Simulation summary

compound, symmetry, system, method, remark, result
mitrofanovite Pt₃Te₄, "R3̄m, no. 166", "Li-on-Pt substitution (next to 3 Pt and 3 Te), on 1 of 12 sublattice sites", HSE12s, -, density of states within about 0.4 eV of the Fermi level 0.284 states/eV per atom
Mo1 Ta1 W4, "P2₁/m, no. 11", "neutral antisite W on the Mo sublattice, 24-atom supercell", r²SCAN+SOC, -, density of states within about 0.4 eV of the Fermi level 0.363 states/eV per atom
Ge2 La1 Pt1, "Cmcm, no. 63", -, r²SCAN, -, density of states within about 0.4 eV of the Fermi level 0.351 states/eV per atom
Fe5 Hf1, "F4̄3m, no. 216", "Sc-on-Hf substitution, on 1 of 4 sublattice sites", PBEsol, -, density of states within about 0.4 eV of the Fermi level 0.904 states/eV per atom; spin polarisation near the Fermi level -16.88 %; net spin moment of the cell 40.05 μB; largest spin moment on one atom 2.834 μB
Mo4 N3, "Imm2, no. 44", "O-on-N substitution (site 2 of 2), dopant: O, 16.7%", r²SCAN, -, density of states within about 0.4 eV of the Fermi level 0.408 states/eV per atom
Cu1 Sb1 Se1, "P2₁3, no. 198", "Sn-on-Sb substitution, on 1 of 8 sublattice sites", r²SCAN, -, density of states within about 0.4 eV of the Fermi level 0.403 states/eV per atom
Au4 Mg1 Sc2 Sr1, "R3̄m, no. 166", "Ti-on-Sc substitution, on 1 of 8 sublattice sites", HSE12s, -, density of states within about 0.4 eV of the Fermi level 0.509 states/eV per atom
C1 Cu1 Nb2 S2, "P3m1, no. 156", "W-on-Nb substitution (3-fold site), on 1 of 8 sublattice sites", PBEsol, -, density of states within about 0.4 eV of the Fermi level 0.285 states/eV per atom
Sr3ScTa2O9, P-3m1, "neutral Sc-on-Sr antisite (site 1 of 2), 30-atom cell", HSE06, -, density of states within about 0.4 eV of the Fermi level 0.249 states/eV per atom
Al1 Cu1 Mo2 Ru4, "R3̄m, no. 166", "neutral antisite Mo on the Ru sublattice (8-fold site), 32-atom supercell", PBEsol, -, density of states within about 0.4 eV of the Fermi level 0.488 states/eV per atom
In6 N2 P3 Sb1, "Pm, no. 6", "S-on-P substitution (site 2 of 3), on 1 of 6 sublattice sites", optB88-vdW, -, density of states within about 0.4 eV of the Fermi level 0.165 states/eV per atom
Y2AuIn8, P4/mmm, "neutral Y interstitial, 33-atom cell", r²SCAN, -, density of states within about 0.4 eV of the Fermi level 0.397 states/eV per atom
Ca1 La5, "P4/mmm, no. 123", -, r²SCAN, -, density of states within about 0.4 eV of the Fermi level 1.470 states/eV per atom
Pd2 Se3, "R3̄c, no. 167", "neutral Pd vacancy, 30-atom supercell", PBEsol, -, density of states within about 0.4 eV of the Fermi level 0.522 states/eV per atom
Co1 Mo1 Rh1 Ta1, "Fmmm, no. 69", -, LDA, -, density of states within about 0.4 eV of the Fermi level 0.879 states/eV per atom
CaPt3B, P-6m2, "neutral Ca-on-Pt antisite, 30-atom cell", PBEsol, -, density of states within about 0.4 eV of the Fermi level 0.315 states/eV per atom
Al5 Cu7 Zr1, "Cm, no. 8", "neutral Cu vacancy (site 2 of 3), 26-atom supercell", r²SCAN-L, -, density of states within about 0.4 eV of the Fermi level 0.340 states/eV per atom
Co1 In3 Pd12, "P4/mmm, no. 123", "neutral Pd vacancy (site 5 of 5), 32-atom supercell", r²SCAN, -, density of states within about 0.4 eV of the Fermi level 0.713 states/eV per atom; spin polarisation near the Fermi level -11.87 %; net spin moment of the cell 6.308 μB; largest spin moment on one atom 2.265 μB
Cr2 Si3 Ti3, "P6₃/mcm, no. 193", "neutral H interstitial defect, 32-atom supercell", r²SCAN, "doubtful: the average over energy may be far from the value at the Fermi level itself, and can even change the other way", density of states within about 0.4 eV of the Fermi level 0.726 states/eV per atom
Mg2 Pd5 Y1, "I4/mmm, no. 139", "In-on-Mg substitution, on 1 of 8 sublattice sites", PBEsol, -, density of states within about 0.4 eV of the Fermi level 0.341 states/eV per atom
N1 Si1 Zr3, "Cmcm, no. 63", -, r²SCAN, -, density of states within about 0.4 eV of the Fermi level 0.448 states/eV per atom
Rh2CoAl4, P4/mmm, "neutral Ar interstitial, 28-atom cell", HSE06, -, density of states within about 0.4 eV of the Fermi level 0.207 states/eV per atom
Ge3 Si4 Sn5, "Pm, no. 6", "neutral antisite Si on the Sn sublattice (site 5 of 5), 24-atom supercell", HSE12s, -, density of states within about 0.4 eV of the Fermi level 0.039 states/eV per atom
Sb3 Sc4 Se1, "Cmmm, no. 65", "Sn-on-Sb substitution (site 1 of 2), on 1 of 12 sublattice sites", HSEsol, -, density of states within about 0.4 eV of the Fermi level 0.220 states/eV per atom
Hf3 N8 Ti1 Zr4, "P3m1, no. 156", -, HSE06, -, density of states within about 0.4 eV of the Fermi level 0.209 states/eV per atom
Ru2Rh3CoAl6, I4/mmm, "neutral Co-on-Rh antisite (site 1 of 2), 24-atom cell", r²SCAN, doubtful, density of states within about 0.4 eV of the Fermi level 0.276 states/eV per atom
Sc8Si3Te4Se, R-3m, "W substituting for Sc (next to 3 Si and 3 Te), 1 in 16", rev-vdW-DF2, -, density of states within about 0.4 eV of the Fermi level 0.424 states/eV per atom
Ca1 In5 Zn1, "P4/mmm, no. 123", "Hg-on-Zn substitution, on 1 of 4 sublattice sites", vdW-DF3-opt2, -, density of states within about 0.4 eV of the Fermi level 0.433 states/eV per atom
Pd2AuSn, P4/mmm, -, PBEsol, -, density of states within about 0.4 eV of the Fermi level 0.494 states/eV per atom
Ca2 Ge3 Pd4 Sc1, "P4̄m2, no. 115", "Sb-on-Ge substitution (8-fold site), dopant: Sb, 16.7%", r²SCAN+rVV10, -, density of states within about 0.4 eV of the Fermi level 0.511 states/eV per atom
C2 Zr3, "R3̄m, no. 166", "neutral Zr vacancy (6-fold site), 35-atom supercell", HLE17, -, density of states within about 0.4 eV of the Fermi level 0.669 states/eV per atom
Ag2 Ba1 In2 Mg1, "C2/m, no. 12", -, PBEsol, -, density of states within about 0.4 eV of the Fermi level 0.517 states/eV per atom